Simulation summary

Crystal; Space group; Functional; Distance from Cd to Te (the 4 nearest Te) [Å]; Stretching force constant between Cd and Te (the 4 nearest Te) [eV/Å²]
zinc-blende CdTe; F-43m; DFT-r2SCAN; 2.84; 3.1